Calculated properties

K2MnF5·H2O (P21/m) by r2SCAN+U shifted to the HSE06 gap => direct absorption onset at α = 1 μm⁻¹ 5.73 eV, calculated onset–gap separation (E_onset − E_gap) 1.72 eV, direct absorption onset at α = 10 μm⁻¹ 6.93 eV, optical absorption coefficient for vertical transitions at a wavelength of 589 nm 0.00 per μm, maximum theoretical PV efficiency for a 0.5-micrometer-thick absorber (direct absorption only) 0.0 %
Cs2Li3FeO4 (Ibam) by r2SCAN+U shifted to the HSE06 gap => direct absorption onset at α = 1 μm⁻¹ 4.33 eV, calculated onset–gap separation (E_onset − E_gap) 0.45 eV, direct absorption onset at α = 10 μm⁻¹ 5.00 eV, optical absorption coefficient for vertical transitions at a wavelength of 589 nm 0.00 per μm, maximum theoretical PV efficiency for a 0.5-micrometer-thick absorber (direct absorption only) 0.0 %
CsSrCrF6 (Imma) by r2SCAN+U shifted to the HSE06 gap => direct absorption onset at α = 1 μm⁻¹ 6.93 eV, calculated onset–gap separation (E_onset − E_gap) 1.68 eV, direct absorption onset at α = 10 μm⁻¹ 8.12 eV, optical absorption coefficient for vertical transitions at a wavelength of 589 nm 0.00 per μm, maximum theoretical PV efficiency for a 0.5-micrometer-thick absorber (direct absorption only) 0.0 %
orthorhombic K3SbS4 by r2SCAN+rVV10 shifted to the HSE06 gap => direct absorption onset at α = 1 μm⁻¹ 3.63 eV, calculated onset–gap separation (E_onset − E_gap) 0.23 eV, direct absorption onset at α = 10 μm⁻¹ 3.84 eV, optical absorption coefficient for vertical transitions at a wavelength of 589 nm 0.00 per μm, maximum theoretical PV efficiency for a 0.5-micrometer-thick absorber (direct absorption only) 1.0 %
Sr2UZrO6 (P21/c) by r2SCAN+U shifted to the HSE06 gap => direct absorption onset at α = 1 μm⁻¹ 2.95 eV, calculated onset–gap separation (E_onset − E_gap) 0.18 eV, direct absorption onset at α = 10 μm⁻¹ 6.10 eV, optical absorption coefficient for vertical transitions at a wavelength of 589 nm 0.00 per μm, maximum theoretical PV efficiency for a 0.5-micrometer-thick absorber (direct absorption only) 4.8 %
Cs4V2O3S4 (Pnma) by r2SCAN+rVV10 shifted to the HSE06 gap => direct absorption onset at α = 1 μm⁻¹ 2.93 eV, calculated onset–gap separation (E_onset − E_gap) 0.13 eV, direct absorption onset at α = 10 μm⁻¹ 3.16 eV, optical absorption coefficient for vertical transitions at a wavelength of 589 nm 0.00 per μm, maximum theoretical PV efficiency for a 0.5-micrometer-thick absorber (direct absorption only) 5.3 %
CsInF4·2H2O (C2/c) by r2SCAN shifted to the HSE06 gap => direct absorption onset at α = 1 μm⁻¹ 7.80 eV, calculated onset–gap separation (E_onset − E_gap) 0.58 eV, direct absorption onset at α = 10 μm⁻¹ 8.24 eV, optical absorption coefficient for vertical transitions at a wavelength of 589 nm 0.00 per μm, maximum theoretical PV efficiency for a 0.5-micrometer-thick absorber (direct absorption only) 0.0 %
La3YS6 (R-3) by r2SCAN+rVV10 shifted to the HSE06 gap => direct absorption onset at α = 1 μm⁻¹ 3.76 eV, calculated onset–gap separation (E_onset − E_gap) 0.04 eV, direct absorption onset at α = 10 μm⁻¹ 3.93 eV, optical absorption coefficient for vertical transitions at a wavelength of 589 nm 0.00 per μm, maximum theoretical PV efficiency for a 0.5-micrometer-thick absorber (direct absorption only) 0.4 %
Rb3PbF7 (Cm) by r2SCAN shifted to the HSE06 gap => direct absorption onset at α = 1 μm⁻¹ 5.37 eV, calculated onset–gap separation (E_onset − E_gap) 0.43 eV, direct absorption onset at α = 10 μm⁻¹ 5.75 eV, optical absorption coefficient for vertical transitions at a wavelength of 589 nm 0.00 per μm, maximum theoretical PV efficiency for a 0.5-micrometer-thick absorber (direct absorption only) 0.0 %
RaSrCl4 (P4/mmm) by r2SCAN+rVV10 shifted to the HSE06 gap => direct absorption onset at α = 1 μm⁻¹ 6.56 eV, calculated onset–gap separation (E_onset − E_gap) 0.23 eV, direct absorption onset at α = 10 μm⁻¹ 7.58 eV, optical absorption coefficient for vertical transitions at a wavelength of 589 nm 0.00 per μm, maximum theoretical PV efficiency for a 0.5-micrometer-thick absorber (direct absorption only) 0.0 %
La2ZnMnO6 (R-3) by r2SCAN+U shifted to the HSE06 gap => direct absorption onset at α = 1 μm⁻¹ 3.60 eV, calculated onset–gap separation (E_onset − E_gap) 0.01 eV, direct absorption onset at α = 10 μm⁻¹ 3.86 eV, optical absorption coefficient for vertical transitions at a wavelength of 589 nm 0.00 per μm, maximum theoretical PV efficiency for a 0.5-micrometer-thick absorber (direct absorption only) 0.9 %
Pr2CuO4 (Cmce) by r2SCAN shifted to the HSE06 gap (remark: 4f levels left out) => direct absorption onset at α = 1 μm⁻¹ 3.52 eV, calculated onset–gap separation (E_onset − E_gap) 0.18 eV, direct absorption onset at α = 10 μm⁻¹ 3.63 eV, optical absorption coefficient for vertical transitions at a wavelength of 589 nm 0.00 per μm, maximum theoretical PV efficiency for a 0.5-micrometer-thick absorber (direct absorption only) 1.1 %
Pb(SCN)Cl (Pnma) by r2SCAN shifted to the HSE06 gap => direct absorption onset at α = 1 μm⁻¹ 4.21 eV, calculated onset–gap separation (E_onset − E_gap) 0.19 eV, direct absorption onset at α = 10 μm⁻¹ 4.45 eV, optical absorption coefficient for vertical transitions at a wavelength of 589 nm 0.00 per μm, maximum theoretical PV efficiency for a 0.5-micrometer-thick absorber (direct absorption only) 0.0 %
RaMnO3 (P63/mmc) by r2SCAN+U shifted to the HSE06 gap => direct absorption onset at α = 1 μm⁻¹ 4.22 eV, calculated onset–gap separation (E_onset − E_gap) 0.27 eV, direct absorption onset at α = 10 μm⁻¹ 4.48 eV, optical absorption coefficient for vertical transitions at a wavelength of 589 nm 0.00 per μm, maximum theoretical PV efficiency for a 0.5-micrometer-thick absorber (direct absorption only) 0.0 %
C12H12CuN2O2S (P-1) by r2SCAN+rVV10 shifted to the HSE06 gap => direct absorption onset at α = 1 μm⁻¹ 3.28 eV, calculated onset–gap separation (E_onset − E_gap) 0.07 eV, direct absorption onset at α = 10 μm⁻¹ 3.30 eV, optical absorption coefficient for vertical transitions at a wavelength of 589 nm 0.00 per μm, maximum theoretical PV efficiency for a 0.5-micrometer-thick absorber (direct absorption only) 2.1 %
NaAuS (Ccce) by r2SCAN shifted to the HSE06 gap => direct absorption onset at α = 1 μm⁻¹ 3.57 eV, calculated onset–gap separation (E_onset − E_gap) 0.42 eV, direct absorption onset at α = 10 μm⁻¹ 3.80 eV, optical absorption coefficient for vertical transitions at a wavelength of 589 nm 0.00 per μm, maximum theoretical PV efficiency for a 0.5-micrometer-thick absorber (direct absorption only) 1.1 %